CoCr3B2 in No. 42 by r2SCAN → atomic volume 9.0 Å³ per atom